BaTi$_2$F$_{11}$ in Ima2, #46 by r²SCAN -> principal EFG component V$_{zz}$ at the Ba site 2.34 ×10²¹ V/m², EFG asymmetry (Ba) 0.31, Ba quadrupolar coupling constant C$_Q$ (absolute value) 13.4 MHz, highest-frequency Ba NQR line 6.79 MHz
Cs2MoBr2Cl4 in I4/mmm by r²SCAN+U+rVV10 -> centroid of the occupied Cl 3p PDOS (E$_{VBM}$ = 0) -2.17 eV
BaLa$_2$Pt$_9$ in R$\bar{3}$m, #166 by r²SCAN -> D(E$_F$) 0.69 per eV per atom
LaAuTe$_2$ in Pbcm, #57 by HSE -> computed band gap E$_g$ 1.24 eV
MgPtAu$_2$O$_4$ in P2/m, #10 by r²SCAN with spin–orbit coupling -> magnitude of the valence-band spin splitting 0.00 meV, α (VB spin splitting) 0.00 eV Å, spin splitting of the conduction band 0.00 meV, SOC-induced spin-splitting parameter α (conduction band) 0.00 eV Å
V$_4$Ge$_2$CN in P$\bar{3}$m1, #164 by r²SCAN -> resistivity–mean free path product along the worst axis 26.2 ×10⁻¹⁶ Ω m²
ZnCo4S8 in F-43m by r²SCAN -> ω$_p$ 1.99 eV, RMS Fermi velocity 1.63 ×10⁵ m/s, interconnect figure of merit ρλ 21.7 ×10⁻¹⁶ Ω m²
CaIn6Ga2 in C2/m by r²SCAN -> B$_0$ 43 GPa